Calculated properties

| crystal | functional | remark | thermochemical threshold energy at 0 K [eV] |
|---|---|---|---|
| gas-phase dissociative ionization e⁻ + BH2(OiPr) → BH(OiPr)⁺ + H + 2 e⁻ | B2GP-PLYP-D3(BJ)//ωB97X-D3(BJ) | not checked against measurements | 10.26 |
| gas-phase reaction e + HfH₂F₂ → HfHF₂ + H⁺ + 2e | r2SCAN-D4//ωB97X-D3(BJ) | not checked against measurements | 16.93 |